Computed values

HSE06 run on Cd5ZnS4Te2 in P3m1, phosphorus atom occupying a tellurium lattice site (site 2 of 2), 1/8 substitution finished: computed occupied-unoccupied gap = 0.000 eV
HSE06 run on 2H-carborundum in P63mc, rhenium atom occupying a silicon lattice site, 1/36 substitution finished: computed occupied-unoccupied gap = 0.000 eV, M_tot per cell = 1 μB, maximum local spin moment = 0.888 μB